Simulation summary

formula  case  method  remark  ¹⁷O QCC (C_Q) [MHz]
melt-quenched amorphous InGaZnO4 (quench rate 3 K/ps)  O atom (bonded to 1 Ga and 2 Zn; 2.81 Å from the defect) at interstitial H (charge +1; as a hydroxyl; nearest metals In at 2.3 Å, Zn at 2.4 Å, Zn at 2.4 Å, Ga at 2.7 Å and In at 2.8 Å)  LAK on r2SCAN geometries  such values missed their lab check; a learned potential made the glass; includes a lasting rearrangement of the glass  3.30